amorphous SiOₓ with x = 1.5 (modelled as Si44O66), reaction Si-O + H2 → Si-H + H-O of one molecule with one Si-O bond, lowest found in a search over such bonds; r2SCAN+rVV10 (remark: barely checked against measurements; the glass is a bond-switching model; probably about 0.2 eV too low, to judge by coupled cluster on molecules); transition-state energy relative to the gas-phase molecule and pristine glass 1.81 eV
Cu substituting for Si at the coincidence interface of Si-terminated NiSi2(111) with N-terminated TiN(111), one solute atom per 0.88 nm², matched at 7:12 surface cells, rotated by 10.9°, TiN strained by -2.8% and -2.8%; DFT-PBEsol (remark: the same calculation in r2SCAN missed its lab check; an idealized interface, with no sites tried inside the TiN; the conductor would break within itself first; the fracture surfaces are metastable); solute-induced change in the work of separation per solute atom in the Rice-Wang model, solute on the NiSi2 side after fracture (negative = embrittling) -0.56 eV
Ta-for-W substitution at the (112)[1-10] symmetric tilt grain boundary in WSi2 with the C11b structure, solute coverage of one atom per 0.82 nm²; RPBE (remark: not checked against measurements); Δ(2γ_int) per solute atom in the Rice-Wang model, solute at its most stable site on either fracture surface (negative = embrittling) 0.41 eV
cubic yttrium oxide, Al_Y-F_O associate, most stable geometry for each charge state; DD-r2SCAN (remark: not checked against measurements); minimum principal component of the elastic dipole tensor, charge state -1, Fermi level at the valence band maximum (positive for expansion) -4.6 eV; elastic dipole P_mid (intermediate eigenvalue, positive for outward expansion of the crystal), charge -1, E_F = VBM -1.9 eV; P_1 in the -1 charge state for E_F = E_v (elastic dipole principal values ordered P_1 ≥ P_2 ≥ P_3, positive for dilatation of the crystal) 11.0 eV
NiAl in Pm-3m, adsorbed atomic C on the (110) surface, unreconstructed, with the step along [1-11], on the vicinal (5 4 -1) surface with terraces 10.5 Å wide, one C per 9.9 Å of step, with C at the step, bonded to 1 Ni of the step's foot, 1 Al of the step's edge, 1 Al of the terrace and 1 Al of the step's foot; DFT-PBEsol (remark: not checked against measurements; on a coarse k-mesh; may be a saddle); E − E(most stable step site) 0.52 eV
amorphous InGaZnO_x (In/Ga/Zn molar ratio 2/1/2), Zn atom (bonded to 4 O at 1.92 to 2.05 Å), pristine, quenched model 7; r2SCAN with semicore states (remark: such values missed their lab check; a learned potential made the glass); ⁶⁷Zn C_Q 25.5 MHz
N3Nb4 in I4/mmm, gallium diffusion by exchange with a vacancy, occupying the Nb lattice site, associated with a missing Nb atom; RPBE on r2SCAN geometries (remark: not checked against measurements); solute–vacancy binding enthalpy at 0 K (positive when the pair is bound) 0.37 eV
Ni36Al54N10 in amorphous form, simulated melt quench, clamped nuclei; LDA + Kubo-Greenwood on PBEsol geometries (remark: the same calculation in r2SCAN missed its lab check on glasses; a learned potential made the glass); ρ_res 180 μΩ-cm
Nb_6 cluster on a 1T-PtSe2 monolayer, minimum-energy surface-parallel geometry; r2SCAN+rVV10 (remark: the flat form isn't level); minimum Nb-Nb interatomic distance in the cluster 2.41 Å; d_min(Se_surf) 2.43 Å; total Bader charge of the cluster 2.95 e; total Hirshfeld spin moment of the cluster 0.8 μ_B; binding energy of the cluster to the surface, relative to the free cluster in the same frozen geometry (positive if bound) 9.33 eV
a-GaZnO (Ga:Zn = 5:1), O atom (bonded to 3 Ga; 2.37 Å from the defect) at interstitial H (charge -1; as a hydroxyl; nearest metals Ga at 2.3 Å, Ga at 2.4 Å, Ga at 2.4 Å, Zn at 2.7 Å and Ga at 3.1 Å); LAK on r2SCAN geometries (remark: such values missed their lab check; a learned potential made the glass; metals trap two of the electrons; includes a lasting rearrangement of the glass); nuclear quadrupole coupling constant C_Q of ¹⁷O 5.19 MHz
non-crystalline SiOCN with 11 atom % H (represented by Si40O40N18C10H14), reaction Si-O + CH3OH → Si-OCH3 + H-O of one molecule with one Si-O bond, minimum encountered when sampling such bonds; rev-vdW-DF2 on r2SCAN+rVV10 geometries (remark: the same calculation in r2SCAN+rVV10 missed its lab check on reaction energies; the glass is a bond-switching model); energy of the product minus that of the free molecule plus the empty glass -0.58 eV
second intermediate in the aqueous cleavage of the Si-O bond of SiF-O at a corner of the prism Si6O9, on the edge between its two triangles, whose other corners bear H (a cluster model of SiO2) by HF2⁻, 3 further explicit waters, etchant at 1 mol/L, associative path; at this point: adduct; ωB97M-V/SMD//B3LYP-D4; Si(central)–O(leaving) Wiberg index 0.53; IAO charge on the central Si atom 1.92 e; net atomic charge of the leaving O from IAO population analysis -1.01 e
pristine Mo(110), band of the Al-C stretch of CH3 bonded to Al (one mode per cell) at the reacting site after the step AlMe3 → AlMe2* + Me*, cell covering 1.1 square nanometres; DFT-PBEsol (remark: not checked against measurements; the product may have lower forms); IR intensity per cell with the field normal to the surface 11 km/mol
reaction Co(Me-amd)2* → Co(Me-amd)* + Me-amd* on Co/Si-terminated CoSi(100) precovered with 2.6 N(CH3)2 per nm², 1.56 nm² cell, Me-amd: N,N'-dimethylacetamidinate; RPBE//rev-vdW-DF2 (remark: a lower path may have been missed; DFT didn't follow the whole path); apparent activation energy relative to the gas-phase reactant 1.01 eV
Si–C bond scission in Si(OH)3-CH3, a molecular model of low-k organosilicate glass, via acidic hydrolysis with H3O⁺ in water, with 6 extra water molecules treated explicitly, 1 mol L⁻¹ etchant, via a dissociative pathway; r2SCAN-D4/SMD//B3LYP-D4 (remark: this method missed its lab check; no saddle was found, so a constrained structure stands in for it; probably too high, as the hydronium must stay beside the bond); Gibbs free energy at 25 °C of the 3rd activated complex (Si-O bond making plus 3 hydrogen transfers) minus that of the isolated reactants 129.6 kJ/mol
Hf0.5Zr0.5O2 (polar orthorhombic, No. 29) doped with Sr and W on 6.25% and 6.25% of the cation sites respectively, stress-free, one Hf14Zr14Sr2W2O64 SQS, homogeneous ferroelectric reversal, oxygen shifting across the cation planes via the Pbcm phase; HSE06 on r2SCAN+rVV10 geometries; calculated VBM–CBM gap (at the transition state) 3.84 eV
zinc oxide (ZnO), point defect Br_O, +1 charge state, 1 × 10²⁰ defects per cm³, excluding phonon scattering by free carriers; PBEsol (partly with r2SCAN force constants) + T-matrix and Boltzmann transport (remark: the same calculation in r2SCAN missed its lab check on dopants that give free carriers; the defect's scattering is probably a little low); average inverse relaxation time for phonon-defect scattering at 1.5 THz (force-constant change ΔK only) 2.4 ns⁻¹; average inverse relaxation time for phonon-defect scattering at 2 THz (force-constant change ΔK only) 27 ns⁻¹; average inverse relaxation time for phonon-defect scattering at 3 THz (force-constant change ΔK only) 56 ns⁻¹; average inverse relaxation time for phonon-defect scattering at 4 THz (force-constant change ΔK only) 46 ns⁻¹
molybdenum disilicide (MoSi2) in I4/mmm, potassium diffusion by exchange with a vacancy, occupying the Si lattice site, associated with a missing Si atom; DFT-r2SCAN; net Bader charge of the K atom in the transition state 0.44 e; magnetic moment of K at the transition state 0.02 μ_B; relaxation volume at the saddle point 11.4 Å3; d_min(K-Mo) at the TS 2.45 Å; d_min(K-Si) at the TS 2.69 Å
carbon on the oxygen site near the interface of a-HfO2 on a-InGa3Zn2O8, distance from interface 2 into the amorphous InGa3Zn2O8: 6.8 Å; DFT-HSE06 (remark: one site in one model; a metastable level; the glass itself may hold the carrier; includes a wider rearrangement of the stack; this method missed its lab check); (+3/+2) charge transition level above the VBM of amorphous InGa3Zn2O8 1.86 eV; (+1/0) charge transition level above the VBM of amorphous InGa3Zn2O8 2.31 eV; (-1/-2) charge transition level above the VBM of amorphous InGa3Zn2O8 2.50 eV
gas-phase dissociative electron attachment e⁻ + IrCp(vtms) → Ir(vtms)⁻ + Cp, vtms: vinyltrimethylsilane; B2GP-PLYP-D3(BJ)//ωB97X-D3(BJ) (remark: not checked against measurements); minimum energy thermochemically required for the reaction at 0 K 3.39 eV
monoclinic (P21/c) Hf0.5Zr0.5O2 with Sc on 3.12% of the cation sites and F on 1.56% of the anion sites, stress-free, one quasi-random Zr16Hf15ScO63F cell; r2SCAN+rVV10; mean BEC of Sc 3.97 e; mean BEC of Hf 5.17 e; mean BEC of Zr 5.25 e; mean BEC of O -2.60 e; mean BEC of F -1.51 e
Mg_i in amorphous Ru50Ti50, geometry-optimized from the largest cavities, site average; DFT-r2SCAN (remark: this method missed its lab check; a learned potential made the glass; single hops understate the barrier to diffusion); lowest single-hop migration barrier 0.80 eV
gaseous Te(NH2)(NHtBu), name: amido(tert-butylamido)tellurium; binary-encounter-Bethe (BEB) theory on G0W0 levels//ωB97X-D3(BJ) (remark: this method missed its lab check); maximum total ionisation cross section by electron impact 22.7 Å²
layered hexagonal GaN co-doped with 16.7 cat% Mg and 16.7 cat% Ti, held flat, epitaxially strained to the (0001) plane of the wurtzite phase at +2% biaxial strain, single Ga32Mg8Ti8N48 SQS; DFT-r2SCAN (remark: not checked against measurements); ΔE vs. wurtzite film 273.7 meV per formula unit
tantalum nitride (TaN) in P-62m, point defect Mn_Ta, lowest-energy inequivalent site; RPBE on r2SCAN geometries (remark: not checked against measurements; may not be converged with the cell's size); solution energy of Mn relative to bulk Mn and bulk Ta 1.65 eV
TiO2-terminated (001) surface of tetragonal SrTiO3, bare before adsorbing 14.9 HCl per nm², removal of one surface atom as H2O(g), simulation cell with a 1.21 nm² cross-section parallel to the surface; r2SCAN+rVV10 (remark: not checked against measurements; a rebuilt layer, which a real surface needn't reach; an upper bound); removal energy of the most easily removed site found, with surface species providing any ligands 0.98 eV
GaN(10-10) with each surface Ga terminated by one F and each surface N by one H, etch step *GaF + HF(g) → *GaF-F + H (on 1 N) (HF splitting its H-F bond), computational cell spanning 0.99 nm² in the surface plane; r2SCAN+rVV10 (remark: the saddle covers only a later part of the step); zero-point vibrational energy (ZPVE) correction to the barrier height from the adsorbed state -0.09 eV; ΔZPE (separated reactants → TS) -0.01 eV
alpha-quartz SiO2 in P3221, P on Si's site next to Sn on Si's site, charge 0, spin 1/2, about C1 symmetry, nucleus: O with 2 Si at 1.61 to 1.62 Å, 3.33 Å from the atom with the most spin; PBEsol on HSE06 geometries; ¹⁷O Fermi contact term -17.9 MHz; anisotropic ¹⁷O hyperfine coupling constant b (A∥ = a + 2b) -1.83 MHz; ¹⁷O nuclear quadrupole coupling e²Qq/h -5.16 MHz; ∫(ρ↑ − ρ↓) dV over the atom's Voronoi cell 0.034 electrons
TiSi in Pnma, Al migration by the vacancy mechanism, on Si's site, paired with a vacancy of Si, axes b < c < a, rich limits set by the pure elements or spontaneous vacancies, ignoring other compounds; optB86b-vdW on r2SCAN geometries (remark: the same calculation in r2SCAN missed its lab check; diffusion in real samples may be far faster); Ti-rich activation energy for diffusion via equilibrium vacancies 4.08 eV; Si-rich activation energy for diffusion via equilibrium vacancies 5.63 eV
W on Hf's site near the interface of amorphous HfO2 on monolayer WS2, 2.3 Å into the amorphous HfO2 from interface 1, at a site bonded to 6 O; TASK (remark: one site in one model; one charge is only metastable; not converged with the cell's size; the same calculation in HSE06 missed its lab check); defect level (+2/+1) above the valence band edge of monolayer WS2 2.79 eV
nitrided SiO2 on 4H-SiC(11-20), interstitial H (charge -1; 6.8 Å into the 4H-SiC from the interface; nearest its centre are H at 0.0 Å, Si at 1.8 Å and Si at 1.8 Å) in a stack; PBEsol on HSE06 geometries (remark: atoms' shifts narrowly missed their lab check; one small model of the interface); initial-state contribution to the defect-induced Si 2p binding-energy shift ΔE_B, averaged over 4 atoms at a distance of 1.8 Å from the defect center -0.46 eV; initial-state contribution to the defect-induced C 1s binding-energy shift ΔE_B, averaged over 6 atoms at a distance of 2.2 Å from the defect center -0.57 eV; initial-state contribution to the defect-induced Si 2p binding-energy shift ΔE_B, averaged over 6 atoms at a distance of 3.6 Å from the defect center -0.40 eV
rutile GeO2 in P42/mnm, Ga on Ge's site next to Si on Ge's site, charge -1; DFT-r2SCAN; O Bader charge (mean of 2 atoms, 1.2 Å from defect centre) -1.43 e; O Bader charge (mean of 2 atoms, 2.3 Å from defect centre) -1.39 e; O Bader charge (mean of 2 atoms, 2.4 Å from defect centre) -1.29 e; O Bader charge (mean of 2 atoms, 3.0 Å from defect centre) -1.41 e; O Bader charge (mean of 2 atoms, 3.2 Å from defect centre) -1.30 e; O Bader charge (mean of 2 atoms, 3.6 Å from defect centre) -1.29 e